Calculated properties

## intermetallic Co₂PdNi (P6̄m2, No. 187)
EAM (force field) results
wavenumber of the lowest-lying optical phonon at the Brillouin zone centre (negative if imaginary): 42.07 1/cm

## TaW (P-1)
AM05 results
DOS near EF (about ±0.4 eV): 0.709 states/eV per atom

## rubidium nickel hydride (Rb₂NiH₄) (I4/mmm, No. 139), (1 0 0) face, slab thickness = 8.8 Å
GAM results
IP: 3.25 eV

## triclinic CaGe₂O₅, substitutional rhodium impurity at the germanium site (site 1 of 3), 1/8 substitution
GW (G0W0 from r2SCAN) results
theoretical largest energy gap near the Fermi level: 2.350 eV
theoretical energy gap between occupied and unoccupied states: 2.350 eV

## yttrium platinum telluride (Y₂PtTe), (112̄0)-cut slab, thickness ≈ 10 Å, indices referred to the ordered cell, Sn substituted for the outermost Pt
PBEsol results
electron work function: 3.81 eV

## Hf3MnPd2 (P4mm)
HSE06 results
magnetization M: 0.57 μB/atom

## Nb3Si2 (P4/mbm)
TM results
DOS near EF (about ±0.2 eV): 0.651 states/eV per atom

## GeSiO₄ (Cmmm, No. 65)
HSE06 results
theoretical minimum direct energy gap: 5.383 eV

## Ge₃As₂P (C2/m, No. 12), 2D sheet, layer number N = 1
HSE06+D3(BJ) results
remark: doubtful: it includes the strain energy of another functional's geometry
formation enthalpy: 0.09 eV per atom

## barium magnesium gold silicide (BaMg₂AuSi) (I4mm, No. 107), (1 0 0) face, slab thickness = 4.5 Å
PBEsol results
specific surface energy: 0.88 J m⁻²

## intermetallic Mn₂Fe₃Ni₂ (C2/m, No. 12), (1 0 0) face, slab thickness = 4.9 Å
PET-OMat-S (machine-learned potential) results
remark: not the ground state
specific surface energy: 2.38 J m⁻²

## TeP₂O₆F₂ (P3̄, No. 147)
SevenNet-l3i5+D3(BJ) (machine-learned potential) results
compression modulus: 23 GPa